Calculated properties

When a surface Ti atom (bonded to 5 O, and to Cl of the adsorbate; 1.5 Å below the adsorbate-free surface's top heavy atom) beside the adsorbed product of the step O-H* + TiCl4 → O-TiCl3* + HCl on TiO2(001) (anatase, hydroxylated, terminal OH at 4.7 nm⁻²) (coverage = 0.78/nm2) is calculated with PBEsol ΔSCF on r2SCAN+rVV10 geometries (remark: its lab check passed, but had no case like this; the real surface's full reconstruction is left out; the product may have lower forms; less sure, as electrons probably drifted into a level that the hole pulls down; less sure for a transition metal in a compound), the Ti 2p3/2 core-level shift with respect to the substrate line is 0.02 eV.